First-principles data

Formula; Case; Functional; Remark; Ideal coercive field from the steepest point of the switching energy profile, forward [MV/cm]; Intrinsic coercive field from the maximum slope of the switching path, backward [MV/cm]
wurtzite Al0.75Sc0.25N with 4.17% Zn on the cation sublattice and 4.17% O on the anion sublattice; zero pressure, single Al34Sc12Zn2N46O2 SQS realization, uniform (no nucleation or domain walls) switching through the layered hexagonal structure; r2SCAN+rVV10; "this method missed its lab check; real films switch at far lower fields"; 18.4; 17.6
polar o-HfO2 co-doped on the cation sublattice with Y (6.25%) and Nb (6.25%); zero stress, single Hf28Y2Nb2O64 SQS cell, homogeneous polarization switching with polar and spacer layers interchanged; r2SCAN+rVV10; "this method missed its lab check; another path to the same state is lower; real films switch at far lower fields"; 14.9; 15.0
polar orthorhombic (Pca21) ZrO2 with Fe on 6.25% of the cation sites and compensating vacancies on 1.56% of the O sites; 0 GPa, one Zr30Fe2O63 quasirandom supercell, spatially uniform +P to −P switching, cross-plane oxygen motion through Pbcm; r2SCAN+rVV10; "this method missed its lab check; real films switch at far lower fields"; 13.0; 12.3
polar orthorhombic (Pca21) Hf0.5Zr0.5O2 with Sc on 6.25% of the cation sites and compensating vacancies on 1.56% of the O sites; biaxially strained (0%) (111) film, single Hf15Zr15Sc2O63 SQS, coherent polarization reversal, O-crossing path through Pbcm (cation planes traversed); PBEsol; "the same calculation in r2SCAN+rVV10 missed its lab check; real films switch at far lower fields"; 17.3; 17.0
wurtzite AlN with Ca on 16.7% of the cation sites and Hf on 16.7% of the cation sites; stress-free, one quasi-random Al32Ca8Hf8N48 cell, uniform polarization reversal through the layered hexagonal structure; r2SCAN+rVV10; "this method missed its lab check; real films switch at far lower fields"; 20.3; 19.4
wurtzite Al0.75Sc0.25N with substitutional Zn on 6.25% of cations, charge-compensated by N vacancies on 2.08% of the N sublattice; zero pressure, single Al33Sc12Zn3N47 SQS realization, uniform (no nucleation or domain walls) switching through the layered hexagonal structure; r2SCAN+rVV10; "this method missed its lab check; real films switch at far lower fields"; 17.1; 16.3
Hf0.5Zr0.5O2 (polar orthorhombic, Pca2_1) co-doped with Al on 3.12% and Y on 3.12% of cation sites, with charge-compensating vacancies on 1.56% of the O sublattice; 0 GPa, one Hf15Zr15AlYO63 quasirandom supercell, spatially uniform +P to −P switching, cross-plane oxygen motion through Pbcm; PBEsol; "the same calculation in r2SCAN+rVV10 missed its lab check; real films switch at far lower fields"; 14.6; 14.1
wurtzite GaN doped with 25% Sc on the cation sites; (0001) film with ε_xx = ε_yy = +2% in the film plane, one Ga36Sc12N48 SQS supercell, all dipoles reversed together via the layered hexagonal structure; PBEsol; "the same calculation in r2SCAN+rVV10 missed its lab check; real films switch at far lower fields"; 21.9; 21.9